Computed values

When the Ag(Zn) defect in SnZnRhRu (space group F-43m) (1/8 substitution) is calculated with HISS, the electronic DOS in a window of about ±0.4 eV centered on the Fermi energy is 0.238 states/eV per atom.

When Mo2Nb4Si3Ge (space group Amm2) is calculated with r2SCAN meta-GGA, the electronic DOS in a window of about ±0.4 eV centered on the Fermi energy is 0.582 states/eV per atom, the Voigt–Reuss–Hill shear modulus is 123.7 GPa, the modulus of elasticity (Hill average) is 310.4 GPa, the energy of mixing ΔE_mix (reference states: Nb2MoSi2 and Nb2MoGe2, both in space group P4/mbm) is 0.519 meV/atom, the Poisson's ratio (Hill) is 0.255 and the polycrystalline longitudinal elastic wave velocity vl is 6.991 km/s.

When the neutral V(Pt) defect in Ga3PtBa (space group I4mm) (25-atom simulation cell) is calculated with MS0, the electronic DOS in a window of about ±0.4 eV centered on the Fermi energy is 0.460 states/eV per atom.

When Pd5AuIn2 (space group I4/mmm) is calculated with WC (remark: doubtful), the electronic DOS in a window of about ±0.4 eV centered on the Fermi energy is 0.538 states/eV per atom.

We ran r2SCAN meta-GGA on the Ga(In) defect in InPd4Mn3 (space group I4/mmm) (1/4 substitution) and found that its electronic DOS in a window of about ±0.4 eV centered on the Fermi energy is 0.341 states/eV per atom, its net spin magnetisation per cell is 0.076 μ_B and its largest atomic spin magnetic moment is 4.274 μ_B.

We ran AM05 on a neutral Ru vacancy in V7Ru (space group Im-3m) (32-atom cell) and found that its electronic DOS in a window of about ±0.4 eV centered on the Fermi energy is 1.346 states/eV per atom.

We ran r2SCAN+rVV10 on Ti2TaSn (space group P42/mmc) and found that its electronic DOS in a window of about ±0.4 eV centered on the Fermi energy is 1.322 states/eV per atom.

When the neutral V(Sn) defect (site 2 of 3) in Sn6InCu3Au2 (space group P-3m1) (36-atom simulation cell) is calculated with HSE06 hybrid DFT, the electronic DOS in a window of about ±0.4 eV centered on the Fermi energy is 0.334 states/eV per atom.

We ran HSE06 hybrid DFT on GaZn2 (space group I4/mmm) and found that its electronic DOS in a window of about ±0.4 eV centered on the Fermi energy is 0.210 states/eV per atom.

We ran DFT-LDA on the Ir(Ag) defect in metallic silver (1/27 substitution) (remark: doubtful) and found that its electronic DOS in a window of about ±0.4 eV centered on the Fermi energy is 0.275 states/eV per atom.

We ran r2SCAN+D3(BJ) on the Nb(Zr) defect (site 1 of 3) in VZrN2 (space group P3m1) (doped with 16.7% niobium) and found that its electronic DOS in a window of about ±0.4 eV centered on the Fermi energy is 0.581 states/eV per atom.

We ran r2SCAN meta-GGA on the neutral Sn(S) defect (next to 1 Sn and 2 Zr) in MoZr2SnS8 (space group C2/m) (24-atom simulation cell) and found that its electronic DOS in a window of about ±0.4 eV centered on the Fermi energy is 0.266 states/eV per atom.